Compound	Space group	System	Functional	Result
ordered MnP<sub>0.25</sub>As<sub>0.75</sub>	Pm, No. 6	ε_[001] = +2.4%, uniaxial	HSE06 hybrid DFT	calculated band gap 0.00 eV
KB2AsO6	R-3	-	SCAN	CBM effective mass 1.02 m_e
MgSnAs2	Cm	-	PET-MAD-S 1.6 (machine-learned potential)	cell volume per atom 27.9 Å^3/atom
Ta<sub>4</sub>Mo<sub>3</sub>	I4/mmm, No. 139	-	PET-MAD-S 1.6 (machine-learned potential)	elastic stiffness constant C<sub>44</sub> 70.24 GPa; VRH Poisson's ratio 0.307; longitudinal wave speed c<sub>L</sub> in a polycrystal 4.467 km s⁻¹; aggregate shear-wave velocity V<sub>S</sub> 2.357 km s⁻¹; Debye temperature Θ<sub>D</sub> from the average sound velocity 305.0 K
Sr<sub>2</sub>Pd<sub>3</sub>ZnGa<sub>4</sub>	P-4m2, No. 115	-	r2SCAN meta-GGA	formation enthalpy -0.66 eV per atom
Zr<sub>2</sub>Ti<sub>3</sub>Ge<sub>4</sub>	P2<sub>1</sub>/c, No. 14	under 4 GPa	r2SCAN meta-GGA	cell volume per atom 16.6 Å^3/atom
Ni3In	I4/mmm	-	PET-OMat-S (machine-learned potential)	lowest zone-center optical phonon frequency (negative if imaginary) 145.4 cm⁻¹
LiICl<sub>2</sub>	P6<sub>3</sub>/mmc, No. 194	under 0.5 GPa	HSE06 hybrid DFT	a 4.037 Å; c lattice constant 15.19 Å; density ρ 3.170 g/cm^3; avg. NN distance r<sub>NN</sub> 2.571 Å; d<sub>min</sub>(Li–first shell) 2.646 Å; maximum first-shell bond length around lithium 2.646 Å